Simulation summary

formula & symmetry & system & functional & remark & result \\
\hline
CrAlSe3 & P21/m & sheet, 2 layers & HSE06 & - & magnetization M 0.60 μB/atom \\
Mg6PtAg2 (10-10) & P-3m1 & film thickness 8.1 Å & MS-PBEl & doubtful: the cells may differ in a second way, such as a distortion that only some of them made, so their differences needn't come from the stated change & workfunction 3.69 eV \\
FeSb4 & C2 & Pt substituting for Fe, 1 in 6 & MACE-MPA-0+D3(BJ) (machine-learned potential) & - & ΔE_sub -0.92 eV \\
Zr2Ti2NbN5 & R3m & neutral Zr-on-Nb antisite, 40-atom cell, from the pure elements & PET-OMat-S (machine-learned potential) & doubtful: the cells may differ in a second way, such as a distortion that only some of them made, so their differences needn't come from the stated change & energy of formation -1.75 eV \\
ScAuIn (11-20) & P63/mmc & film thickness 9.5 Å & PBEsol & - & E_surf 1.24 J/m² \\
Cs2AgCuO4 (010) & Amm2 & film thickness 5.2 Å & HSE06 & - & calculated bandgap 2.94 eV \\
BaRh2In9 & P6/mmm & Ge on the In site (10-fold site), 1/18 substitution & HSE06 & - & electronic DOS in a window of about ±0.4 eV centered on the Fermi energy 0.262 states/eV per atom \\
Sc3Ag2Ga4 (001) & C2/m & film thickness 14.5 Å & HSE06 & - & electronic DOS in a window of about ±0.2 eV centered on the Fermi energy 0.332 states/eV per atom \\